Simulation summary

PBE predicts that WMoO6 [P21] (+2% biaxial strain in the (001) plane, other dimensions held) (remark: doubtful) has a hole effective mass (harmonic mean over directions) of 1.474 mₑ.